Simulation summary

Task: estimate the DFT (PBEsol) result for C1 Nb1 P1 Ti1 (R3m).
Answer: basal-plane ρλ 13.05 10⁻¹⁶ Ω m² and ρ0 × λ (∥ c) 42.23 10⁻¹⁶ Ω m²

Q: What does DFT (r2SCAN) give for AlB2-type MgB2 (P6/mmm)?
A: The basal-plane ρλ is 8.597 10⁻¹⁶ Ω m² and the ρ0 × λ (∥ c) is 10.66 10⁻¹⁶ Ω m².

Task: estimate the DFT (PBE) result for Ir1 Ru1 (P-3m1).
Answer: basal-plane ρλ 5.003 10⁻¹⁶ Ω m² and ρ0 × λ (∥ c) 5.863 10⁻¹⁶ Ω m²

Task: estimate the DFT (PBEsol) result for Ir2 Mo1 Rh1 (P3m1) (fixed MoRhCo2 cell).
Answer: basal-plane ρλ 5.489 10⁻¹⁶ Ω m² and ρ0 × λ (∥ c) 7.918 10⁻¹⁶ Ω m²